Simulation summary

Crystal	Symmetry	Case	Functional	Remark	Result
the reaction Ru(CO)3* → Ru(CO)2* + CO* on Ru(0001)	-	-	harmonic transition-state theory on RPBE//rev-vdW-DF2	only an estimate, as no saddle converged	log10 of the forward rate constant in s⁻¹ (200 °C) 10.4; log10 of the forward rate constant in s⁻¹ (300 °C) 10.9; log10 of the forward rate constant in s⁻¹ (400 °C) 11.2; log10 of the backward rate constant in s⁻¹ (300 °C, per site at unit coverages) 10.1
amorphous In-Zn-O with In:Zn = 5:1	-	In atom (bonded to 6 O at 2.13 to 2.31 Å), defect-free, quenched sample 1	r2SCAN	such values missed their lab check, which had only other elements; a learned potential made the glass	quadrupole coupling C_Q of ¹¹⁵In -24 MHz; field-gradient asymmetry η 0.20
bare W(110)	-	Mo(CO)6 adsorbed on a full inhibitor layer of octylphosphonic acid (bound by OctPO3H2 → PC8H18O3* + ½ H2; 5.4 per nm²), less one molecule per cell,, 1.48 nm² cell	transition-state theory on rev-vdW-DF2//r2SCAN+rVV10	not checked against measurements; the reference layer relaxed to a lower form; with estimated vibrations	log10 of the rate constant of molecular desorption in s⁻¹ (150 °C) 12.8
bare NiAl(110)	-	Ti atom (bonded to 4 N, and to 2 Ni of the surface) of intact adsorbed Ti(NMe2)4, coverage 1.08 per nm²	r2SCAN ΔSCF on r2SCAN+rVV10 geometries	not checked against measurements; less sure for a transition metal in a compound	core-level Ti 2p3/2 binding-energy shift (relative to Ti bonded to 4 N in gaseous Ti(NMe2)4, after adding the adsorbate-free surface's work function) -0.41 eV; initial-state part of the Ti 2p3/2 shift (relative to Ti bonded to 4 N in gaseous Ti(NMe2)4, after adding the adsorbate-free surface's work function) 2.67 eV; final-state (screening) part of the Ti 2p3/2 shift (relative to Ti bonded to 4 N in gaseous Ti(NMe2)4, after adding the adsorbate-free surface's work function) -3.08 eV
adsorbate-free α-Al2O3(0001)	-	ordered monolayer of the carboxylic acid C5H10O2 (R-COOH → RCOO* + H*, R = butyl, H* on a surface anion), 2.56 molecules per nm², 1 per cell	rev-vdW-DF2	this kind of calculation missed its lab check; such tilts were far too large	tilt of the tails from the surface normal 113 degrees
NH3 adsorbed on α-cristobalite SiO2(101) with 4.9 F per nm²	-	coverage 0.61 per nm², intact	RPA+rSE@PBEsol//r2SCAN+rVV10	not checked against measurements	adsorption energy (negative if bound) -0.30 eV
c-silicon	-	carbon–zinc complex (CSi–ZnSi), net spin 1 μB at charge -1 and 0 μB at charge -2	HISS	this method missed its lab check	transition level above valence band (-1/-2) 0.86 eV; transition level below conduction band (-1/-2) 0.56 eV
pristine amorphous HfO2 surface	-	ligand transfer O* + SOCl2 → O-SOCl* + Cl*, which hands Cl to a top Hf atom (originally bonded to 5 O), 1.19 nm² cell	ωB97M-V//r2SCAN+rVV10	not checked against measurements; one patch of a glass that a learned potential made	adsorption energy before reaction (negative if bound) -0.94 eV; reaction energy (from the separated reactants to the product) -3.86 eV
mono-Br-terminated Ge(100)-(2×1) (one Br bonded to each dimer atom)	-	etch step (*Ge)2(*GeBr)GeBr → the surface without it + GeBr2(g) (GeBr2 leaving, with its neighbour's Br), 1.28 nm² cell	HSE06-D3(BJ)//r2SCAN+rVV10	r2SCAN+rVV10 missed its lab check on desorption; for the first to leave a perfect terrace	reaction energy (to the separated products) 4.12 eV; desorption energy of the gaseous product 1.07 eV
bare Ir(111)	-	F atom (bonded to C; one of 6 alike) of intact adsorbed hexafluorobutadiene, coverage 0.98 per nm²	r2SCAN+rVV10	-	bond length F-C 1.35 Å; height above the adsorbate-free surface's top heavy atom 3.0 Å
3C-SiC	F-43m	Y on Si's site, charge -1, no free-carrier scattering, 1e20 defects/cm³	r2SCAN + T-matrix and Boltzmann transport	this method missed its lab check on dopants that give free carriers; may not be converged in the phonon mesh	lattice thermal conductivity at 300 K (with only the defect's mass change) 240 W/(m K)
abstraction reaction MoO2Cl2 + H → MoO2Cl + HCl in the gas phase	-	-	PBE0-D3(BJ)//ωB97X-D3(BJ)	the same calculation in ωB97M-V missed its lab check on transition metals' reaction enthalpies	reaction enthalpy at 298 K -11.1 kJ/mol
P21/c ZrO2 co-doped with 3.12% Ga on the cation sublattice and 1.56% F on the anion sublattice	-	stress-free, one quasi-random Zr31GaO63F cell	r2SCAN+rVV10	-	density 5.813 g/cm³; effective polar phonon frequency 349 cm-1
the gas-phase dissociative electron attachment e⁻ + Si(NMe2)(OH) → Si(OH)⁻ + NMe2	-	-	ωB97M-V//ωB97X-D3(BJ)	not checked against measurements	thermochemical threshold energy at 0 K 3.73 eV
(010) β-Ga2O3 hydroxylated to 5.8 bridging and 5.8 terminal OH/nm²	-	surface Ga atom (bonded to 5 O, and to O of the adsorbate; 1.8 Å below the adsorbate-free surface's top heavy atom) beside the adsorbed product of the step O-H* + MoO2Cl2 → O-MoO2Cl* + HCl, coverage 0.73 per nm²	r2SCAN+rVV10	the product may have lower forms	shortest bond length Ga-O 1.90 Å; longest bond length Ga-O 2.08 Å; bond length Ga-O (to the adsorbate) 2.22 Å
Au diffusion along the Σ5 (210)[001] symmetric tilt grain boundary in fcc Cu	-	-	r2SCAN	this method missed its lab check	activation energy including any defect formation (along [001]) 1.30 eV; activation energy including any defect formation (along [1-20]) 1.30 eV; activation energy in the easiest direction minus the bulk's -0.50 eV; activation energy in the easiest direction minus the bulk's, plus the segregation energy -1.11 eV
ordered Hf0.5Zr0.5O2	#4	silicon-on-zirconium substitution (SiZr), an ordered alloy	r2SCAN	this charge state isn't settled	Bader charge of the Si atom (defect charge +2) 3.29 e
gas-phase reaction SnMe3(OiPr) → SnMe3 + OiPr	-	-	PBE0-D3(BJ)	not checked against measurements	bond dissociation enthalpy at 298 K 330.6 kJ/mol; reaction entropy at 298 K and 1 bar 174 J/(mol K)
missing oxygen atom in an amorphous InGaZnO4 network quenched at 270 K/ps	-	168-atom sample no. 4, Fermi level at the conduction band minimum, against ½O2	r2SCAN	a learned potential made the glass; not checked against measurements	formation energy at the most stable site (charge +2) 1.65 eV; formation energy at the most stable site (charge 0) 2.83 eV
interstitial N at the metastable form of the coincidence interface of Al3Sc(111) with N-terminated wurtzite AlN(000-1)	-	one solute atom per 1.16 nm², matched at 4:13 surface cells, rotated by 13.9°, AlN strained by 3.2% and 3.2%	RPBE	the same calculation in r2SCAN missed its lab check; an idealized interface, with no sites tried inside the AlN; the clean interface may be only metastable; the fracture surfaces are metastable; the conductor would break within itself first; includes a transfer of charge that parted faces wouldn't have	Rice-Wang change in the work of separation per solute atom (negative if embrittling) (solute on the AlN fracture surface) 1.17 eV
SiO2 on diamond(111)	-	mean line of the regular O atoms inside the amorphous SiO2 in a stack	PBEsol ΔSCF on HSE06 geometries	one small model of the interface	core-level O 1s binding energy (from the valence band maximum of diamond, calibrated to one measured line) 532.80 eV
gaseous MoCl2(OMe)	-	name: dichloro(methoxo)molybdenum	ωB97M-V without VV10//ωB97X-D3(BJ)	not checked against measurements	mean static electronic polarizability 12.9 Å³
ZrO2:Te (Pca2₁, Te on 3.12% of cation sites)	-	stress-free, one quasi-random Zr31TeO64 cell, uniform polarization reversal through the tetragonal structure	PBEsol	the same calculation in r2SCAN+rVV10 missed its lab check; real films switch at far lower fields	intrinsic coercive field from the path's steepest slope (forward) 13.1 MV/cm; intrinsic coercive field from the path's steepest slope (backward) 13.0 MV/cm
HfO2 with an interfacial layer of SiO2 on Si0.75Ge0.25(001) strained to match silicon	-	O atom (bonded to 2 Si at 1.64 to 1.68 Å with an angle of 143°; 5.7 Å from the defect's centre; 0.1 Å into the Si0.75Ge0.25 from the Si0.75Ge0.25/SiO2 interface at the channel's upper face) at interstitial H (charge -1; 1.4 Å into the amorphous SiO2 from the Si0.75Ge0.25/SiO2 interface at the channel's upper face) in a stack	r2SCAN ΔSCF on HSE06 geometries	atoms' shifts narrowly missed their lab check; one small model of the interface; the alloy is an ordered stand-in	core-level O 1s binding-energy shift (relative to the same atom without the defect) -0.37 eV
CrB-type CaSi	Cmcm	-	PBEsol	not checked against measurements	ballistic conductance per area (across the (111) plane) 0.346 ×10¹⁵ S/m²; ballistic conductance per area (mean over all planes) 0.308 ×10¹⁵ S/m²
dissociative electron attachment to gas-phase GaHFCl yielding GaHF⁻ + Cl	-	-	r2SCAN-D4//ωB97X-D3(BJ)	not checked against measurements	thermochemical threshold energy at 0 K 2.69 eV
gas-phase dissociative electron attachment e⁻ + Si2H5(NiPr2) → SiH3SiH2N(CH(CH3)2)CHCH3 + CH3⁻	-	parent molecule: (diisopropylamino)disilane	ωB97M-V//ωB97X-D3(BJ)	not checked against measurements	thermochemical threshold energy at 0 K 3.34 eV
gaseous Ru(C6H6)2⁺	-	doublet, cation of: bis(benzene)ruthenium	ωB97X-D3(BJ)	-	Hirshfeld charge on the Ru atom 0.36 e; least positive Hirshfeld charge on one benzene ligand 0.31 e; most positive Hirshfeld charge on one benzene ligand 0.33 e; Hirshfeld spin population on the Ru atom 0.64; lowest Hirshfeld spin population on one benzene ligand 0.12; highest Hirshfeld spin population on one benzene ligand 0.24
Cr_ad on free-standing ML 2H-WS2	-	-	HSE06	a hybrid suits the metal reservoir poorly; not checked against measurements	formation energy when neutral (from bcc Cr) 2.33 eV
the aqueous reaction CH3COOH + Ta(O)(OH)2(OTa(O)(OH)2) → Ta(O)(OH)2(OC(O)(CH3)) + Ta(O)(OH)3	-	undissociated molecules at 1 mol/L in pure water, no explicit solvent	LC-ωPBE-D3(BJ)/SMD//B3LYP-D4	checked against only a few measurements	Gibbs energy of reaction at 25 °C 28.1 kJ/mol
tetragonal P42/nmc ZrO2 with Ag substituting 6.25% of the cation sites and charge-compensating vacancies on 4.69% of the O sites	-	stress-free, one quasi-random Zr30Ag2O61 cell	PBEsol	not checked against measurements	shortest edge of the pseudocubic cell 5.086 Å; middle edge of the pseudocubic cell 5.094 Å; longest edge of the pseudocubic cell 5.147 Å
neutral loss of OH on electron ionization of gaseous ZnH(OH) (products: ZnH⁺ + OH + 2 e⁻)	-	-	PBE0-D3(BJ)//ωB97X-D3(BJ)	not checked against measurements	thermochemical threshold energy at 0 K 12.11 eV